DFT results

C migration by the interstitial mechanism in TaN (P-62m) (at rest C takes a site of N and pushes that atom out, at the highest saddle for diffusion along [001], C next to 1 N, host N displaced off the lattice sites) was studied in r²SCAN, where its shortest C-N interatomic distance equals 1.35 angstrom and its distance from C to the nearest ideal N lattice site (vacant) equals 0.44 angstrom.